{"compound": "an O vacancy with added 2 H near the interface of amorphous HfO2 on amorphous In2O3", "system": "5.4 Å into the amorphous HfO2 from interface 1", "method": "TASK", "remark": "one site in one model; shallow levels aren't counted; the passivant doesn't stay bonded at the defect; a nearby site is lower; a lower state of another sort isn't counted", "stable charge state at the VBM of amorphous In2O3 [e]": 4, "equilibrium defect charge in the n-type limit, EF = EC of amorphous In2O3 [e]": 2}